With r2SCAN+U+rVV10, we obtain for CrIn<sub>2</sub>Tl<sub>2</sub>Cl<sub>6</sub> [C2/m] an n-type DOS effective mass of 6.2 m_e, an effective density of states in the conduction band at 300 K of 3.8e+20 cm⁻³, a separation between the lowest conduction band and the next one of the same spin of 0.31 eV, an effective hole mass of 15 m_e, a m<sub>h</sub>* (DOS) of 11 m_e and an effective DOS N<sub>v</sub> (T = 300 K) of 9e+20 cm⁻³.
Calculations on Co<sub>2</sub>La<sub>2</sub>O<sub>3</sub>Se<sub>2</sub> [I4/mmm] with r²SCAN yield an n-type DOS effective mass of 7.4 m_e, an effective density of states in the conduction band at 300 K of 5e+20 cm⁻³, a separation between the lowest conduction band and the next one of the same spin of 0.14 eV, an effective hole mass of 19 m_e, a m<sub>h</sub>* (DOS) of 15 m_e and an effective DOS N<sub>v</sub> (T = 300 K) of 1.4e+21 cm⁻³.
Calculations on ZrCuLa<sub>2</sub>O<sub>6</sub> [P2<sub>1</sub>/m] with r²SCAN yield an n-type DOS effective mass of 2.4 m_e, an effective density of states in the conduction band at 300 K of 9.1e+19 cm⁻³, a separation between the lowest conduction band and the next one of the same spin of 0.87 eV, an effective hole mass of 1.8 m_e, a m<sub>h</sub>* (DOS) of 2.5 m_e and an effective DOS N<sub>v</sub> (T = 300 K) of 9.9e+19 cm⁻³.
With r2SCAN+rVV10, we obtain for C16H15N3O4 [P-1] an n-type DOS effective mass of 6.8 m_e, an effective density of states in the conduction band at 300 K of 4.5e+20 cm⁻³, an energy difference between the first and second conduction bands of 0.02 eV, an effective hole mass of 16 m_e, a m<sub>h</sub>* (DOS) of 11 m_e and an effective DOS N<sub>v</sub> (T = 300 K) of 9.6e+20 cm⁻³.
Calculations on GaInLa<sub>2</sub>O<sub>6</sub> [P2<sub>1</sub>/c] with r²SCAN yield an n-type DOS effective mass of 0.52 m_e, an effective density of states in the conduction band at 300 K of 9.3e+18 cm⁻³, an energy difference between the first and second conduction bands of 1.31 eV, an effective hole mass of 3.4 m_e, a m<sub>h</sub>* (DOS) of 8.5 m_e and an effective DOS N<sub>v</sub> (T = 300 K) of 6.3e+20 cm⁻³.
With r²SCAN, we obtain for PdAcRbO<sub>3</sub> [C2/m] an n-type DOS effective mass of 1.5 m_e, an effective density of states in the conduction band at 300 K of 4.8e+19 cm⁻³, an energy difference between the first and second conduction bands of 0.10 eV, an effective hole mass of 3.2 m_e, a m<sub>h</sub>* (DOS) of 6.0 m_e and an effective DOS N<sub>v</sub> (T = 300 K) of 3.7e+20 cm⁻³.
Calculations on AuYSrTe<sub>3</sub> [Pnma] with r2SCAN+rVV10 yield an n-type DOS effective mass of 1.2 m_e, an effective density of states in the conduction band at 300 K of 3.4e+19 cm⁻³, an energy difference between the first and second conduction bands of 0.00 eV, an effective hole mass of 0.47 m_e, a m<sub>h</sub>* (DOS) of 0.65 m_e and an effective DOS N<sub>v</sub> (T = 300 K) of 1.3e+19 cm⁻³.
With r2SCAN+rVV10, we obtain for C₃H₈CaNO₇P [P2₁, monoclinic] an n-type DOS effective mass of 3.6 m_e, an effective density of states in the conduction band at 300 K of 1.7e+20 cm⁻³, an energy difference between the first and second conduction bands of 0.00 eV, an effective hole mass of 9.7 m_e, a m<sub>h</sub>* (DOS) of 13 m_e and an effective DOS N<sub>v</sub> (T = 300 K) of 1.1e+21 cm⁻³.